Formula  Space group  Functional  Fermi-level density of states [per eV per atom]
manganese silicide Mn4Si  I4/m  r2SCAN  0.482